First-principles data

compound	space group	system	method	remark	result	measured
Si2GeSn	Pmm2	neutral Ge interstitial, 32-atom cell, from the pure elements	LDA	-	energy of formation 3.07 eV	-
ordered AlSe0.5S0.5	R3m	2D form, 1 layer	HSE06+D3(BJ)	-	CBM depth below vacuum 3.74 eV	-
Hg5Se2Te3	R3m	(11-20) surface, 4.5 Å film	PBEsol	-	ionisation energy 5.12 eV	-
WSeTe	P63mc	2D form, 2 layers	HSE06@PBE	doubtful	ionisation energy 5.42 eV	-
NaCuSe	P4/nmm	neutral V_{Na}, 24-atom cell, from the pure elements	PET-MAD-S 1.6 (machine-learned potential)	-	energy of formation 1.55 eV	-
Ge5C	P-1	neutral V_{Ge} (site 2 of 5), 24-atom cell	PBE	-	maximum atomic displacement in the host lattice 0.258 Å	-
(111) Cs2GeCl6 surface	Fm-3m	17.1 Å film	PET-MAD-S 1.6 (machine-learned potential)	-	surface formation energy 0.10 J/m^2	-
Sn3C5	P-43m	-	PET-MAD-S 1.6 (machine-learned potential)	-	formation energy from the elements 1.12 eV atom⁻¹	-
shandite-type Ni3In2S2	-	neutral V_{In} (8-fold site), 28-atom cell	PBE	-	mean radial shift ⟨Δr⟩ of the defect's first neighbours (negative if inward) 0.047 Å; maximum atomic displacement in the host lattice 0.063 Å	-
(110) FeCu3 surface	P4/mmm	3.6 Å film	SevenNet-l3i5 (machine-learned potential)	-	surface formation energy 1.57 J/m^2	-
WSSe	Cm	sheet, 1 layer	rev-vdW-DF2	-	cleavage energy Ecl 0.35 J/m^2	-
WSTe	P-6m2	neutral Te vacancy, 24-atom cell, from the pure elements	PBE	doubtful: it includes the strain energy of another functional's geometry	energy of formation 0.88 eV	-
t-ZrO2	-	-	r²SCAN+rVV10	-	calculated minimum direct energy gap 4.674 eV	ZrO2 (tetragonal, P42/nmc): smallest direct gap 5.87 eV (film, nanostructure, 5 nm layers in Al2O3 nanolaminate, Al2O3 absorption subtracted, optical transmission and reflection)
ordered Si0.5Ge0.5O2	Cmmm	-	PBEsol	-	cell length a 6.130 Å; lattice parameter b 6.064 Å; length of lattice vector c 2.782 Å; density ρ 5.290 g/cm^3; mean nearest-neighbour (NN) spacing 1.808 Å; average distance between Si and its 6 nearest neighbours 1.798 Å	-
GeSb2Se2Te2	R3m	2D form, 2 layers	HSEsol	doubtful	CBM depth below vacuum 5.80 eV	-
GaAl2	-	(001) film, about 9 Å thick ({111} on the underlying cubic axes), with Cd for the outermost Al	PBE	-	density of states within about 0.2 eV of the Fermi energy 0.361 states/eV per atom	-
(11-20) GaAl2Sb3 surface	P3m1	4.4 Å film	PBE	-	ionisation energy 5.02 eV	-
BaCaF4	R-3m	(11-20) surface, 6.2 Å film	revPBE	doubtful	calculated band gap 6.03 eV	-
Ga4P3N	P-43m	Si_{N}, 1 in 4	PBE	-	substitutional energy 0.33 eV	-
(10-10) Zr2NbN3 surface	P-3m1	5.5 Å film	PBEsol	-	density of states within about 0.2 eV of the Fermi energy 0.655 states/eV per atom	-
ordered PbS0.8Se0.2	R-3m	-	PET-MAD-S 1.6 (machine-learned potential)	-	lowest q = 0 optical phonon frequency ν_opt (minus sign if imaginary) 29.83 1/cm	-
ScAlO3	R3c	Pb_{Al}, 12.5% Pb	r²SCAN	-	total magnetic moment per cell 1 Bohr magnetons; maximum local spin moment 0.139 Bohr magnetons	-
ordered Sn0.5Ge0.5SSe	P21/m	-	PBE+D3(BJ)	-	arithmetic mean of the Voigt and Reuss shear moduli 22.17 GPa; Hill-averaged Young's modulus 55.43 GPa; Poisson's ratio (Hill) 0.250	-
Nb4CoP	P4/mcc	neutral Co vacancy, 24-atom cell, from the pure elements	r²SCAN	doubtful: it includes the strain energy of another functional's geometry	energy of formation 2.52 eV	-